Within DFT-HSE06, Ge on Ga's site next to Ti on Ga's site in β-Ga2O3 (C2/m) (charge +1, spin 1/2, on the Ga site with 4 O at a mean 1.84 Å and the Ga site with 6 O at a mean 2.00 Å, about C1 symmetry, nucleus: Ti with 6 O at 1.96 to 2.13 Å, part of the defect and with the most spin) (remark: transition-metal guests' couplings missed their lab check; much of the isotropic part may be the PAW potential's error; the orbital term is left out, and may be large) is found to have an A_iso(⁴⁷Ti) of 43.3 MHz.